Simulation summary

crystal	space group	system	theory	remark	density of states N(E) averaged over approximately E_F ± 0.4 eV [states/eV per atom]
Zn2InHgAl2	P4mm	-	HSEsol+SOC	doubtful	0.281
CdSi	Pnma	on the lattice of MgSi	LAK	-	0.229